Simulation summary

formula & system & functional & remark & result \\
\hline
the gas-phase dissociative ionization e⁻ + La(SiH3)Cl2 → La(SiH3)Cl⁺ + Cl + 2 e⁻ & - & PBE0-D3(BJ)//ωB97X-D3(BJ) & not checked against measurements & thermochemical threshold at 0 K 11.01 eV \\
6 atomic planes of cubic (rock-salt) TiN(001) sandwiched between two fcc Cu(111) electrodes & stacking sequence from the bottom, 5:3:5 surface-cell match, coherency strain at most 2.3%, relative azimuthal rotation of close-packed rows between neighbours 14° then 14°, untwinned leads of identical orientation & r2SCAN meta-GGA & an idealized interface & net Bader charge per unit area of the lower Cu -1.0 e/nm²; net charge per unit area of the TiN from Bader analysis 2.0 e/nm²; net sheet charge density of the upper Cu (Bader partitioning) -1.0 e/nm² \\
Ru(0001) with 1 ML of H in fcc sites & C atom (in C11H24HfN3, which has no bond to the surface; bonded to H, 2 C and Hf; one of 5 alike) of reacted HfCp(NMe2)3 (turned into C11H24HfN3 (with H from the slab, with no bond to the surface)), coverage = 0.99/nm2 & PBEsol ΔSCF on r²SCAN+rVV10 geometries & its lab check passed, but had no case like this; other products may be lower; the hole is probably overscreened in this small cell; a charge-transfer final state, so the main line may lie higher & C 1s BE (vs. E$_{F}$, one-point calibration to experiment) 285.73 eV \\
cubic indium sesquioxide & Al$_{In}$ center, at the In site with 6 O neighbors (average distance 2.18 Å), spin moment 1 μB in the +1 charge state and 0 μB in the 0 charge state, with the +1 charge state in a metastable structure & DD-r²SCAN & from an extrapolated curve; such barriers missed their lab check, and real ones can be far lower & non-radiative electron-capture barrier by Marcus theory, starting from charge state +1 0.48 eV \\
amorphous In-Ga-O with In:Ga = 1:1 & Ga atom (bonded to 4 O; 3.34 Å from the defect) at interstitial H (charge +1; as a hydroxyl; nearest metals In at 2.6 Å, In at 2.7 Å, Ga at 2.8 Å, In at 2.8 Å and Ga at 2.9 Å) & r2SCAN meta-GGA & not checked against measurements; a learned potential made the glass; without the cell's charged background, about 0.2 eV higher per unit of positive charge; with the core hole its sign may differ & initial-state Ga 1s binding energy relative to the average for gallium in the defect-free film -0.07 eV; change in the atom's initial-state Ga 1s binding energy on introducing the defect 0.08 eV \\
amorphous Ga2O3 & Ga atom (bonded to 4 O; 3.90 Å from the defect) at an O vacancy holding one H (charge -1; as H on metal; the missing O was bonded to 3 Ga; nearest metals Ga at 1.6 Å, Ga at 1.6 Å, Ga at 2.1 Å, Ga at 3.3 Å and Ga at 3.4 Å) & HSE06 on r²SCAN geometries & such values missed their lab check; a learned potential made the glass; metals trap two of the electrons, and in HSE06 such forms are almost never as stable as charge +1 & quadrupole interaction constant C_Q of the ⁷¹Ga nucleus 34.6 MHz \\
Ru_2/Si(100)-(2×1) with each dimer capped by one OH and one H, all OH groups lying along one side of the row & most stable isomer identified, with any surface reaction & r²SCAN+rVV10 & this method missed its lab check; an atom lies within the surface; it reacts with the surface, and a lower structure may well be missing & cluster binding energy per atom vs. separated adatoms on the surface (positive = bound) 0.13 eV; excess energy per atom relative to the bulk metal 1.52 eV; mean adsorption energy per atom relative to free atoms (positive = exothermic) 5.15 eV \\
gaseous SnH3F & name: fluorotrihydridotin & binary-encounter-Bethe (BEB) theory on Hartree-Fock orbitals with an ωB97M-V threshold & not checked against measurements & E(σ$_{max}$) for electron-impact ionization 73 eV \\